DFT results

[MACE-MPA-0 (machine-learned potential)] monoclinic Ti-Fe-Co compound Ti3Fe2Co (Cm, #8): volume = 13.5 Å³ per atom
[HSE06 hybrid DFT] hexagonal potassium platinum hydride (KPtH3) (P6_3/mmc, #194) (remark: doubtful): density of states N(E) averaged over approximately E_F ± 0.2 eV = 0.070 states/eV per atom
[r2SCAN meta-GGA] trigonal In2NP (P3m1, #156), 25% unlike-species pairs, P3m1 ordering: volume = 20.3 Å³ per atom
[HSE12] hexagonal Lu2AsTe (P6_3/mmc, #194): density of states N(E) averaged over approximately E_F ± 0.2 eV = 0.338 states/eV per atom